When Ir₃RuCu₂ [P4mm, #99] is calculated with BLYP, the density of states within about 0.2 eV of the Fermi level is 0.839 states/eV per atom.
When FeCo₃Al₂ [P4/mmm, #123] (-0.5% uniaxial strain along [001]) is calculated with PBEsol+SOC, the density of states within about 0.2 eV of the Fermi level is 0.415 states/eV per atom, the largest spin moment on one atom is 2.761 μB and the largest orbital moment on one atom, in size is 0.050 μB.
We ran PBEsol on Nb₇Ru [Im-3m, #229] (+4.5% uniaxial strain along [001]) and found that its density of states within about 0.2 eV of the Fermi level is 0.993 states/eV per atom, its energy relative to the unstrained cell is 22.65 meV/atom and its uniaxial stress, positive in tension is 9.626 GPa.
When NiAgPt [Imma, #74] (at 4.5 GPa) is calculated with HSE06, the density of states within about 0.2 eV of the Fermi level is 0.232 states/eV per atom, the spin polarisation near the Fermi level is -10.58 % and the largest spin moment on one atom is 0.934 μB.
We ran HSE06 on Ti₂Nb₂C₃ [R-3m, #166] and found that its density of states within about 0.2 eV of the Fermi level is 0.323 states/eV per atom.
We ran PBEsol+D3 on CsNa2As [R3m] and found that its density of states within about 0.2 eV of the Fermi level is 0.231 states/eV per atom, its mean Fermi velocity is 1.278 10⁵ m/s and its energy relative to the Pmmn structure is 41.41 meV/atom.
We ran r2SCAN on Ga4S4SeTe [C2/m] (at 12 GPa) and found that its density of states within about 0.2 eV of the Fermi level is 0.378 states/eV per atom.
We ran SCAN on ε-TaN [P-62m, #189] and found that its density of states within about 0.2 eV of the Fermi level is 0.089 states/eV per atom.
When Ba₂FeZnN [P4/mmm, #123] is calculated with SCAN+rVV10 (remark: not the ground state; doubtful), the density of states within about 0.2 eV of the Fermi level is 0.670 states/eV per atom.
We ran PBEsol on Cu₃AuPd₆ [C2, #5] (remark: doubtful: the average over energy may be far from the value at the Fermi level itself, and can even change the other way) and found that its density of states within about 0.2 eV of the Fermi level is 1.034 states/eV per atom.
We ran N12 on Co₂Ga₂Ge [P-3m1, #164] (+2% biaxial strain in the (0001) plane) and found that its density of states within about 0.2 eV of the Fermi level is 0.692 states/eV per atom, its energy relative to the unstrained cell is 9.647 meV/atom and its mean in-plane stress, positive in tension is 5.895 GPa.
We ran WC on RuIr₂Ge [Fm-3m, #225] and found that its density of states within about 0.2 eV of the Fermi level is 1.758 states/eV per atom, its mean Fermi velocity is 2.187 10⁵ m/s, its spin polarisation near the Fermi level is -37.12 % and its largest spin moment on one atom is 0.787 μB.
We ran SCAN+rVV10 on ScIrCoGe [F-43m] (at 15 GPa) and found that its density of states within about 0.2 eV of the Fermi level is 0.262 states/eV per atom, its mean Fermi velocity is 5.448 10⁵ m/s, its spin polarisation near the Fermi level is 85.94 % and its largest spin moment on one atom is 1.283 μB.
When CsMoSeO₆ [P312, #149] (on the lattice of CsMoTeO6) is calculated with SOGGA, the density of states within about 0.2 eV of the Fermi level is 0.178 states/eV per atom.
We ran r2SCAN on VPd6Au2 [C2/m] (+3% shear strain between [001] and [010]) and found that its density of states within about 0.2 eV of the Fermi level is 0.794 states/eV per atom, its spin polarisation near the Fermi level is 33.87 %, its largest spin moment on one atom is 1.910 μB, its energy relative to the unstrained cell is 3.493 meV/atom and its shear stress is 2.421 GPa.
When Co₃PdNi₂ [P2/m, #10] is calculated with r2SCAN, the density of states within about 0.2 eV of the Fermi level is 0.709 states/eV per atom, the spin polarisation near the Fermi level is -62.54 %, the shear modulus (Hill average) is 66.74 GPa, the Young's modulus (Hill average) is 181.0 GPa, the largest spin moment on one atom is 2.056 μB and the Poisson's ratio (Hill average) is 0.356.
When Ti₂Ni₃ [Cmcm, #63] (+3% uniaxial strain along [100], other dimensions held) is calculated with r2SCAN, the density of states within about 0.2 eV of the Fermi level is 0.706 states/eV per atom, the energy relative to the unstrained cell is 8.884 meV/atom and the uniaxial stress, positive in tension is 7.856 GPa.
We ran PBEsol+SOC on Co₂NiSn [P4/mmm, #123] and found that its density of states within about 0.2 eV of the Fermi level is 1.316 states/eV per atom, its largest spin moment on one atom is 1.005 μB and its largest orbital moment on one atom, in size is 0.060 μB.
We ran r2SCAN on Mn₂Pd₃Al [P4mm, #99] and found that its density of states within about 0.2 eV of the Fermi level is 0.435 states/eV per atom, its spin polarisation near the Fermi level is -40.58 % and its largest spin moment on one atom is 4.108 μB.
We ran r²SCAN-L on Hf2MnS4 [C2/m] and found that its density of states within about 0.2 eV of the Fermi level is 0.338 states/eV per atom, its spin polarisation near the Fermi level is 2.60 % and its largest spin moment on one atom is 3.971 μB.
We ran PBEsol on Ti3Mo2C2N3 [R3m] (at 12 GPa) and found that its density of states within about 0.2 eV of the Fermi level is 0.411 states/eV per atom.
When MnFe₃PtCo [Pmm2, #25] (on the lattice of MnFe3PtPd) is calculated with PBEsol (remark: doubtful), the density of states within about 0.2 eV of the Fermi level is 1.243 states/eV per atom, the magnetocrystalline anisotropy (positive for an easy axis) is -0.328 meV/atom and the magnetocrystalline anisotropy per volume (positive for an easy axis) is -4.203 MJ/m³.
When MnCu₃Te₄ [P-43m, #215] is calculated with r2SCAN, the density of states within about 0.2 eV of the Fermi level is 0.561 states/eV per atom, the spin polarisation near the Fermi level is 10.52 % and the largest spin moment on one atom is 3.887 μB.
When LaCuPb [P6₃mc, #186] (+1.5% biaxial strain in the (10-10) plane, other dimensions held) is calculated with r²SCAN+SOC, the density of states within about 0.2 eV of the Fermi level is 0.205 states/eV per atom.